First-principles data

Calculations on rhombohedral Ho9 O28 Ta1 Ti6 (space group R-3m, No. 166) with r²SCAN yield a ΔH_f of -3.7 eV atom⁻¹. With GGA-PBEsol, we obtain for rhombohedral La1 Ni1 O3 (space group R-3c, No. 167) a ΔH_f of -2.2 eV atom⁻¹. With r²SCAN, we obtain for tetragonal F4 O4 Zr3 (space group I-42m, No. 121) a ΔH_f of -3.8 eV atom⁻¹. With r²SCAN, we obtain for rhombohedral Al1 O3 Ti1 (space group R32, No. 155) a ΔH_f of -3.2 eV atom⁻¹. With r²SCAN, we obtain for orthorhombic Ag1 H2 La1 (space group Cmcm, No. 63) a ΔH_f of -0.4 eV atom⁻¹. With r²SCAN+rVV10, we obtain for PbTm2Se4 (space group Pnma) a ΔH_f of -1.7 eV atom⁻¹. Calculations on Ba2ZrGe2O8 (space group P4bm) with r²SCAN yield a ΔH_f of -2.7 eV atom⁻¹. Calculations on hexagonal Ir3 S1 Zr5 (space group P6_3/mcm, No. 193) with r²SCAN yield a ΔH_f of -1.0 eV atom⁻¹. Calculations on monoclinic Cl5 Lu2 N1 O2 (space group Cm, No. 8) with rev-vdW-DF2 yield a ΔH_f of -1.9 eV atom⁻¹. Calculations on hexagonal B4 Hf1 Mg1 (space group P6/mmm, No. 191) with r²SCAN yield a ΔH_f of -0.6 eV atom⁻¹. Calculations on rhombohedral K1 Li3 N4 O12 (space group R32, No. 155) with r²SCAN yield a ΔH_f of -1.0 eV atom⁻¹. Calculations on tetragonal O4 Pa1 Y1 (space group I4_1/amd, No. 141) with r²SCAN yield a ΔH_f of -4.0 eV atom⁻¹.